Computed values

ordered W0.5Mo0.5S2, sheet
functional: PBE
EA: 4.1 eV

MoCl3, sheet
functional: rSCAN
remark: not the ground state
EA: 4.9 eV

GeSe, sheet, both in-plane lattice constants changed by -1.5%
functional: HSE06@PBE
EA: 3.1 eV

SnSe, sheet
functional: PBE
remark: doubtful: the k-points may have missed a band edge, or a crossing of bands
EA: 3.3 eV